Simulation summary

zinc-blende AlSb, under uniaxial strain of -0.8% in the [110] direction by DFT-r2SCAN → total energy per atom referenced to zero strain 0.510 meV atom⁻¹, applied uniaxial stress (σ > 0 for tension) -0.697 GPa
ordered PtGe0.5Si0.5 [Pmc2_1] by MACE-MPA-0 (machine-learned potential) → formation energy from the elements -0.58 eV/atom
ordered In0.5Al0.5Bi [P3m1] by DFT-PBE → lowest zone-centre optic mode frequency (negative when imaginary) 24.07 cm-1
GaSe, sheet by DFT-PBEsol → calculated smallest valence-to-conduction band gap at the same k-point 2.033 eV